Simulation summary

gas-phase abstraction reaction of Si(OCH3)4 with NH2 to give Si(OCH2)(OCH3)3 and NH3 by transition-state theory with Eckart tunneling on ωB97M-V//ωB97X-D3(BJ) => common logarithm of the high-pressure limiting rate coefficient in cm³ molecule⁻¹ s⁻¹ at 100 °C -16.2, common logarithm of the high-pressure limiting rate coefficient in cm³ molecule⁻¹ s⁻¹ at 200 °C -15.7, common logarithm of the high-pressure limiting rate coefficient in cm³ molecule⁻¹ s⁻¹ at 300 °C -15.2, common logarithm of the high-pressure limiting rate coefficient in cm³ molecule⁻¹ s⁻¹ at 400 °C -14.8
gas-phase ligand-exchange reaction Pt(CH2CHCH2)2 + GeH4 → PtH(CH2CHCH2) + GeH3CH2CHCH2 by transition-state theory with Eckart tunneling on ωB97M-V//ωB97X-D3(BJ) (remark: not checked against measurements) => common logarithm of the high-pressure limiting rate coefficient in cm³ molecule⁻¹ s⁻¹ at 100 °C -24.9, common logarithm of the high-pressure limiting rate coefficient in cm³ molecule⁻¹ s⁻¹ at 200 °C -22.4, common logarithm of the high-pressure limiting rate coefficient in cm³ molecule⁻¹ s⁻¹ at 300 °C -20.8, common logarithm of the high-pressure limiting rate coefficient in cm³ molecule⁻¹ s⁻¹ at 400 °C -19.7
gas-phase abstraction TaH3Cp2 + NH2 → TaH2Cp2 + NH3 by transition-state theory with Eckart tunneling on PW6B95-D3(BJ)//ωB97X-D3(BJ) (remark: not checked against measurements; overstated, as the saddle lies below the reactants; strong spin-orbit coupling is left out) => common logarithm of the high-pressure limiting rate coefficient in cm³ molecule⁻¹ s⁻¹ at 100 °C -11.0, common logarithm of the high-pressure limiting rate coefficient in cm³ molecule⁻¹ s⁻¹ at 200 °C -11.3, common logarithm of the high-pressure limiting rate coefficient in cm³ molecule⁻¹ s⁻¹ at 300 °C -11.5, common logarithm of the high-pressure limiting rate coefficient in cm³ molecule⁻¹ s⁻¹ at 400 °C -11.6
gas-phase conversion of WClF5 to WCl2F4 via protonolysis by HCl with release of HF by transition-state theory with Eckart tunneling on r²SCAN-D4//ωB97X-D3(BJ) (remark: the same calculation in ωB97M-V missed its lab check on rates) => common logarithm of the high-pressure limiting rate coefficient in cm³ molecule⁻¹ s⁻¹ at 100 °C -26.3, common logarithm of the high-pressure limiting rate coefficient in cm³ molecule⁻¹ s⁻¹ at 200 °C -23.5, common logarithm of the high-pressure limiting rate coefficient in cm³ molecule⁻¹ s⁻¹ at 300 °C -21.7, common logarithm of the high-pressure limiting rate coefficient in cm³ molecule⁻¹ s⁻¹ at 400 °C -20.3
gas-phase silylation Ir(acac)3 + SiH4 → Ir(SiH3)(acac)2 + Hacac, Hacac: acetylacetone (enol), acac: acetylacetonate by transition-state theory with Eckart tunneling on r²SCAN-D4//ωB97X-D3(BJ) (remark: not checked against measurements; part of the path wasn't followed, so the barrier may be higher) => common logarithm of the high-pressure limiting rate coefficient in cm³ molecule⁻¹ s⁻¹ at 100 °C -22.3, common logarithm of the high-pressure limiting rate coefficient in cm³ molecule⁻¹ s⁻¹ at 200 °C -20.3, common logarithm of the high-pressure limiting rate coefficient in cm³ molecule⁻¹ s⁻¹ at 300 °C -18.9, common logarithm of the high-pressure limiting rate coefficient in cm³ molecule⁻¹ s⁻¹ at 400 °C -17.9
gas-phase ligand-exchange reaction Pt(CH3)2(CO)2 + SiCl(CH3)3 → Pt(CH3)Cl(CO)2 + Si(CH3)4 by transition-state theory with Eckart tunneling on r²SCAN-D4//ωB97X-D3(BJ) (remark: not checked against measurements) => common logarithm of the high-pressure limiting rate coefficient in cm³ molecule⁻¹ s⁻¹ at 100 °C -44.2, common logarithm of the high-pressure limiting rate coefficient in cm³ molecule⁻¹ s⁻¹ at 200 °C -38.2, common logarithm of the high-pressure limiting rate coefficient in cm³ molecule⁻¹ s⁻¹ at 300 °C -34.2, common logarithm of the high-pressure limiting rate coefficient in cm³ molecule⁻¹ s⁻¹ at 400 °C -31.4
gas-phase conversion of AlH(CH3)Cl to AlH2Cl via protonolysis by H2 with release of CH4 by transition-state theory with Eckart tunneling on PW6B95-D3(BJ)//ωB97X-D3(BJ) (remark: the same calculation in ωB97M-V missed its lab check on rates) => common logarithm of the high-pressure limiting rate coefficient in cm³ molecule⁻¹ s⁻¹ at 100 °C -28.8, common logarithm of the high-pressure limiting rate coefficient in cm³ molecule⁻¹ s⁻¹ at 200 °C -25.5, common logarithm of the high-pressure limiting rate coefficient in cm³ molecule⁻¹ s⁻¹ at 300 °C -23.2, common logarithm of the high-pressure limiting rate coefficient in cm³ molecule⁻¹ s⁻¹ at 400 °C -21.6
formation of RhH(CH2CHCH2)(CH3O)(CO)2 from Rh(CH2CHCH2)(CO)2 and CH3OH by gas-phase oxidative addition by transition-state theory with Eckart tunneling on PW6B95-D3(BJ)//ωB97X-D3(BJ) (remark: the same calculation in ωB97M-V missed its lab check on rates; may be far slower at low pressure) => common logarithm of the high-pressure limiting rate coefficient in cm³ molecule⁻¹ s⁻¹ at 100 °C -39.3, common logarithm of the high-pressure limiting rate coefficient in cm³ molecule⁻¹ s⁻¹ at 200 °C -34.1, common logarithm of the high-pressure limiting rate coefficient in cm³ molecule⁻¹ s⁻¹ at 300 °C -30.7, common logarithm of the high-pressure limiting rate coefficient in cm³ molecule⁻¹ s⁻¹ at 400 °C -28.2
the gas-phase ligand exchange TaF5 + SiCl(CH3)3 → TaClF4 + SiF(CH3)3 by transition-state theory with Eckart tunneling on r²SCAN-D4//ωB97X-D3(BJ) (remark: not checked against measurements) => common logarithm of the high-pressure limiting rate coefficient in cm³ molecule⁻¹ s⁻¹ at 100 °C -19.4, common logarithm of the high-pressure limiting rate coefficient in cm³ molecule⁻¹ s⁻¹ at 200 °C -18.4, common logarithm of the high-pressure limiting rate coefficient in cm³ molecule⁻¹ s⁻¹ at 300 °C -17.8, common logarithm of the high-pressure limiting rate coefficient in cm³ molecule⁻¹ s⁻¹ at 400 °C -17.3
the gas-phase ligand exchange RuHCl(CO)3 + SiH4 → RuH2(CO)3 + SiH3Cl by transition-state theory with Eckart tunneling on PW6B95-D3(BJ)//ωB97X-D3(BJ) (remark: not checked against measurements; overstated, as the saddle lies below the reactants) => common logarithm of the high-pressure limiting rate coefficient in cm³ molecule⁻¹ s⁻¹ at 100 °C -15.4, common logarithm of the high-pressure limiting rate coefficient in cm³ molecule⁻¹ s⁻¹ at 200 °C -15.1, common logarithm of the high-pressure limiting rate coefficient in cm³ molecule⁻¹ s⁻¹ at 300 °C -14.8, common logarithm of the high-pressure limiting rate coefficient in cm³ molecule⁻¹ s⁻¹ at 400 °C -14.6
the gas-phase ligand exchange AlH(CH3)2 + SiH(CH3)3 → AlH2(CH3) + Si(CH3)4 by transition-state theory with Eckart tunneling on PBE0-D3(BJ)//ωB97X-D3(BJ) (remark: not checked against measurements) => common logarithm of the high-pressure limiting rate coefficient in cm³ molecule⁻¹ s⁻¹ at 100 °C -26.7, common logarithm of the high-pressure limiting rate coefficient in cm³ molecule⁻¹ s⁻¹ at 200 °C -24.3, common logarithm of the high-pressure limiting rate coefficient in cm³ molecule⁻¹ s⁻¹ at 300 °C -22.6, common logarithm of the high-pressure limiting rate coefficient in cm³ molecule⁻¹ s⁻¹ at 400 °C -21.4
gas-phase conversion of SiCl(NH2)3 to Si(NH2)4 via protonolysis by NH3 with release of HCl by transition-state theory with Eckart tunneling on r²SCAN-D4//ωB97X-D3(BJ) (remark: the same calculation in ωB97M-V missed its lab check on rates) => common logarithm of the high-pressure limiting rate coefficient in cm³ molecule⁻¹ s⁻¹ at 100 °C -18.0, common logarithm of the high-pressure limiting rate coefficient in cm³ molecule⁻¹ s⁻¹ at 200 °C -17.2, common logarithm of the high-pressure limiting rate coefficient in cm³ molecule⁻¹ s⁻¹ at 300 °C -16.7, common logarithm of the high-pressure limiting rate coefficient in cm³ molecule⁻¹ s⁻¹ at 400 °C -16.2
gas-phase reaction MoH2Cp2 + Si(OOH)(OSiH3)3 → MoH(OOSi(OSiH3)3)Cp2 + H2, second reactant: a molecular model of a hydroperoxide; surface modeled: silica by transition-state theory with Eckart tunneling on ωB97M-V//ωB97X-D3(BJ) (remark: not checked against measurements; another of the model's groups binds in the highest saddle, which may lie too low) => common logarithm of the high-pressure limiting rate coefficient in cm³ molecule⁻¹ s⁻¹ at 100 °C -34.4, common logarithm of the high-pressure limiting rate coefficient in cm³ molecule⁻¹ s⁻¹ at 200 °C -30.6, common logarithm of the high-pressure limiting rate coefficient in cm³ molecule⁻¹ s⁻¹ at 300 °C -28.1, common logarithm of the high-pressure limiting rate coefficient in cm³ molecule⁻¹ s⁻¹ at 400 °C -26.3
homogeneous gas-phase silylation step SiH2I2 + SiH2Cl2 → SiH2ISiHCl2 + HI by transition-state theory with Eckart tunneling on r²SCAN-D4//ωB97X-D3(BJ) (remark: not checked against measurements) => common logarithm of the high-pressure limiting rate coefficient in cm³ molecule⁻¹ s⁻¹ at 100 °C -40.9, common logarithm of the high-pressure limiting rate coefficient in cm³ molecule⁻¹ s⁻¹ at 200 °C -35.3, common logarithm of the high-pressure limiting rate coefficient in cm³ molecule⁻¹ s⁻¹ at 300 °C -31.6, common logarithm of the high-pressure limiting rate coefficient in cm³ molecule⁻¹ s⁻¹ at 400 °C -29.0
gas-phase conversion of SiH2I2 to SiHI2OC(CH3)(O) via protonolysis by CH3C(O)OH with release of H2 by transition-state theory with Eckart tunneling on PBE0-D3(BJ)//ωB97X-D3(BJ) (remark: the same calculation in ωB97M-V missed its lab check on rates) => common logarithm of the high-pressure limiting rate coefficient in cm³ molecule⁻¹ s⁻¹ at 100 °C -23.7, common logarithm of the high-pressure limiting rate coefficient in cm³ molecule⁻¹ s⁻¹ at 200 °C -22.0, common logarithm of the high-pressure limiting rate coefficient in cm³ molecule⁻¹ s⁻¹ at 300 °C -20.8, common logarithm of the high-pressure limiting rate coefficient in cm³ molecule⁻¹ s⁻¹ at 400 °C -20.0
formation of MoH(CH3O)Br4 from MoBr4 and CH3OH by gas-phase oxidative addition by transition-state theory with Eckart tunneling on CCSD(T)//ωB97X-D3(BJ) (remark: the same calculation in ωB97M-V missed its lab check on rates; spin-contaminated; needs a change of spin, so may be far slower; may be far slower at low pressure; its basis overbinds saddles with such heavy atoms, so the barrier is probably too low) => decadic logarithm of the infinite-pressure rate coefficient in cm³ s⁻¹ molecule⁻¹ for the singlet route at 100 °C -38.6, decadic logarithm of the infinite-pressure rate coefficient in cm³ s⁻¹ molecule⁻¹ for the singlet route at 200 °C -33.4, decadic logarithm of the infinite-pressure rate coefficient in cm³ s⁻¹ molecule⁻¹ for the singlet route at 300 °C -29.9, decadic logarithm of the infinite-pressure rate coefficient in cm³ s⁻¹ molecule⁻¹ for the singlet route at 400 °C -27.5
the gas-phase ligand exchange ReF6 + AlH3 → ReHF5 + AlH2F by transition-state theory with Eckart tunneling on ωB97M-V//ωB97X-D3(BJ) (remark: not checked against measurements; overstated, as the saddle lies below the reactants; strong spin-orbit coupling is left out) => common logarithm of the high-pressure limiting rate coefficient in cm³ molecule⁻¹ s⁻¹ at 100 °C -13.5, common logarithm of the high-pressure limiting rate coefficient in cm³ molecule⁻¹ s⁻¹ at 200 °C -13.5, common logarithm of the high-pressure limiting rate coefficient in cm³ molecule⁻¹ s⁻¹ at 300 °C -13.4, common logarithm of the high-pressure limiting rate coefficient in cm³ molecule⁻¹ s⁻¹ at 400 °C -13.4
the gas-phase ligand exchange MoH(O)2F + SiH4 → MoH2(O)2 + SiH3F by transition-state theory with Eckart tunneling on ωB97M-V//ωB97X-D3(BJ) (remark: not checked against measurements) => common logarithm of the high-pressure limiting rate coefficient in cm³ molecule⁻¹ s⁻¹ at 100 °C -22.5, common logarithm of the high-pressure limiting rate coefficient in cm³ molecule⁻¹ s⁻¹ at 200 °C -20.5, common logarithm of the high-pressure limiting rate coefficient in cm³ molecule⁻¹ s⁻¹ at 300 °C -19.2, common logarithm of the high-pressure limiting rate coefficient in cm³ molecule⁻¹ s⁻¹ at 400 °C -18.3
gas-phase ligand-exchange reaction MoO2F2 + BCl3 → MoO2ClF + BCl2F by transition-state theory with Eckart tunneling on PW6B95-D3(BJ)//ωB97X-D3(BJ) (remark: not checked against measurements) => common logarithm of the high-pressure limiting rate coefficient in cm³ molecule⁻¹ s⁻¹ at 100 °C -16.8, common logarithm of the high-pressure limiting rate coefficient in cm³ molecule⁻¹ s⁻¹ at 200 °C -16.3, common logarithm of the high-pressure limiting rate coefficient in cm³ molecule⁻¹ s⁻¹ at 300 °C -15.9, common logarithm of the high-pressure limiting rate coefficient in cm³ molecule⁻¹ s⁻¹ at 400 °C -15.7
gas-phase abstraction Ru(MeCp)2 + NH2 → Ru(cyclo[C(CH2)CHCHCHCH])(MeCp) + NH3 by transition-state theory with Eckart tunneling on r²SCAN-D4//ωB97X-D3(BJ) (remark: not checked against measurements) => common logarithm of the high-pressure limiting rate coefficient in cm³ molecule⁻¹ s⁻¹ at 100 °C -13.8, common logarithm of the high-pressure limiting rate coefficient in cm³ molecule⁻¹ s⁻¹ at 200 °C -13.7, common logarithm of the high-pressure limiting rate coefficient in cm³ molecule⁻¹ s⁻¹ at 300 °C -13.6, common logarithm of the high-pressure limiting rate coefficient in cm³ molecule⁻¹ s⁻¹ at 400 °C -13.5
the gas-phase reaction Hf(MeCp)2(CH3)2 + SiF(OH)(OSiH3)2 → Hf(OSiF(OSiH3)2)(MeCp)(CH3)2 + MeCpH, second reactant: a molecular model of a silanol beside a fluoride; surface modeled: silica; MeCpH: 1-methylcyclopentadiene by transition-state theory with Eckart tunneling on PBE0-D3(BJ)//ωB97X-D3(BJ) (remark: not checked against measurements; part of the path wasn't followed, so the barrier may be higher) => common logarithm of the high-pressure limiting rate coefficient in cm³ molecule⁻¹ s⁻¹ at 100 °C -23.4, common logarithm of the high-pressure limiting rate coefficient in cm³ molecule⁻¹ s⁻¹ at 200 °C -22.3, common logarithm of the high-pressure limiting rate coefficient in cm³ molecule⁻¹ s⁻¹ at 300 °C -21.5, common logarithm of the high-pressure limiting rate coefficient in cm³ molecule⁻¹ s⁻¹ at 400 °C -20.9
ligand swap between SiHCl3 and Si(CH3)3(N(CH3)2) in the gas phase, forming SiHCl2N(CH3)2 + SiCl(CH3)3 by transition-state theory with Eckart tunneling on PBE0-D3(BJ)//ωB97X-D3(BJ) (remark: not checked against measurements; part of the path wasn't followed, so the barrier may be higher) => common logarithm of the high-pressure limiting rate coefficient in cm³ molecule⁻¹ s⁻¹ at 100 °C -29.6, common logarithm of the high-pressure limiting rate coefficient in cm³ molecule⁻¹ s⁻¹ at 200 °C -26.9, common logarithm of the high-pressure limiting rate coefficient in cm³ molecule⁻¹ s⁻¹ at 300 °C -25.2, common logarithm of the high-pressure limiting rate coefficient in cm³ molecule⁻¹ s⁻¹ at 400 °C -23.9
the gas-phase oxidative addition Rh(C2H4)(acac) + HF → RhH(C2H4)(acac)F, acac: acetylacetonate by transition-state theory with Eckart tunneling on r²SCAN-D4//ωB97X-D3(BJ) (remark: the same calculation in ωB97M-V missed its lab check on rates; may be far slower at low pressure) => common logarithm of the high-pressure limiting rate coefficient in cm³ molecule⁻¹ s⁻¹ at 100 °C -10.0, common logarithm of the high-pressure limiting rate coefficient in cm³ molecule⁻¹ s⁻¹ at 200 °C -10.6, common logarithm of the high-pressure limiting rate coefficient in cm³ molecule⁻¹ s⁻¹ at 300 °C -11.0, common logarithm of the high-pressure limiting rate coefficient in cm³ molecule⁻¹ s⁻¹ at 400 °C -11.3
gas-phase conversion of RhF6 to Rh(CH3CH2O)F5 via protonolysis by CH3CH2OH with release of HF by transition-state theory with Eckart tunneling on PW6B95-D3(BJ)//ωB97X-D3(BJ) (remark: the same calculation in ωB97M-V missed its lab check on rates; in ωB97M-V at 300 °C it's limited by collisions, so only an upper bound; needs a change of spin, so may be far slower; overstated, as the saddle lies below the reactants) => log10 k at 100 °C (quartet path, high-pressure limit, k in cm³ molecule⁻¹ s⁻¹) -9.4, log10 k at 200 °C (quartet path, high-pressure limit, k in cm³ molecule⁻¹ s⁻¹) -9.4, log10 k at 300 °C (quartet path, high-pressure limit, k in cm³ molecule⁻¹ s⁻¹) -9.4, log10 k at 400 °C (quartet path, high-pressure limit, k in cm³ molecule⁻¹ s⁻¹) -9.4